Crystal & Space group & Case & Method & Remark & Principal value of A(⁴⁷Ti) with the smallest magnitude [MHz] & Intermediate-magnitude principal value of the ⁴⁷Ti hyperfine tensor [MHz] & Largest-magnitude principal value of the ⁴⁷Ti hyperfine tensor [MHz] & Core contribution to A_iso(⁴⁷Ti) [MHz] \\
\hline
tetragonal SrTiO3 & - & Cr incorporated on the Ti sublattice (Cr_Ti), charge 0, spin 1, about C1 symmetry, nucleus: Ti with 6 O at 1.87 to 2.06 Å, 3.86 Å from the atom with the most spin, mean of 2 alike & HSE06 & hardly checked against measurements for such a metal; some of the distortion may be the host's own & 0.82 & 0.87 & 0.92 & 0.09 \\
zircon-type HfSiO4 & - & Si vacancy defect next to Ti incorporated on the Hf sublattice (Vac_Si–Ti_Hf), charge -3, spin 1/2, about Cs symmetry, nucleus: Ti with 6 O at 1.75 to 2.39 Å, part of the defect, 3.73 Å from the atom with the most spin & HSE06 & transition-metal guests' couplings missed their lab check & -0.08 & 0.21 & 0.34 & 0.08 \\
rutile TiO2 & - & Tc incorporated on the Ti sublattice (Tc_Ti), charge +1, spin 1, about C2 symmetry, nucleus: Ti with 6 O at 1.93 to 1.99 Å, 3.58 Å from the atom with the most spin, mean of 2 alike & HSE06 & hardly checked against measurements for such a metal & -0.82 & -0.96 & -1.54 & 0.32 \\
wurtzite AlN & - & Zn incorporated on the Al sublattice next to Ti incorporated on the Al sublattice (Zn_Al–Ti_Al), charge -1, spin 1/2, about Cs symmetry, nucleus: Ti with 4 N at 1.90 to 2.10 Å, part of the defect and with the most spin & HSE06 & transition-metal guests' couplings missed their lab check; much of the isotropic part may be the PAW potential's error; the orbital term is left out, and may be large & 23.1 & 23.6 & 71.4 & 55.5 \\
monoclinic HfO2 & P21/c & Ti on Hf's site next to interstitial N, charge 0, spin 1/2, about C1 symmetry, nucleus: Ti with 7 O at 1.94 to 2.54 Å and 1 N at 2.04 Å, part of the defect, 2.04 Å from the atom with the most spin & HSE06 & transition-metal guests' couplings missed their lab check; this charge is never the stable one; much of the isotropic part may be the PAW potential's error; the orbital term is left out, and may be large & 1.04 & 2.03 & 2.69 & -2.73 \\
beta-Si3N4 & - & Ti incorporated on the Si sublattice next to Si on the N site (Ti_Si–Si_N), charge +2, spin 3/2, on the N site with 3 Si at a mean 1.74 Å, about Cs symmetry, nucleus: Ti with 5 N at 2.34 to 2.75 Å and 3 Si at 2.56 to 2.66 Å, part of the defect and with the most spin & HSE06 & transition-metal guests' couplings missed their lab check; the ground state is unsure; much of the isotropic part may be the PAW potential's error; the orbital term is left out, and may be large & 16.6 & 17.9 & 20.1 & 36.4 \\